Simulation summary

Compound & Symmetry & Method & Conduction-band effective mass [m₀] \\
\hline
BaGa₂In₂O₇ & R32, No. 155 & r2SCAN & 0.46 \\
Al₃Ga₅Se₅Te₃ & P3m1, No. 156 & r²SCAN+D3(BJ) & 0.51 \\